DFT results

K3BiAs6Se12 (P-3, #147), neutral K_i, supercell size: 44 atoms; r2SCAN+D3(BJ)-ATM; calculated largest eigenvalue gap in the neighborhood of the Fermi level: 1.619 eV; calculated energy separation between the highest filled and lowest empty states: 0.000 eV
fergusonite yttrium vanadate; GAM; calculated largest eigenvalue gap in the neighborhood of the Fermi level: 2.650 eV; calculated energy separation between the highest filled and lowest empty states: 2.650 eV; vs observed: YVO4 (I41/amd): band gap = 3.8 eV
NaGeP (R3m, #160), neutral v_P, supercell size: 48 atoms; DFT-HSE06 (remark: doubtful); calculated largest eigenvalue gap in the neighborhood of the Fermi level: 0.515 eV; cell spin magnetic moment: 0.500 μB; maximum spin magnetic moment on a single atom: 0.043 μB
B6P3AsSb2 (Cm), Sn substituting for Sb (site 2 of 2), 1 in 12; DFT-r2SCAN; calculated largest eigenvalue gap in the neighborhood of the Fermi level: 0.534 eV; calculated energy separation between the highest filled and lowest empty states: 0.000 eV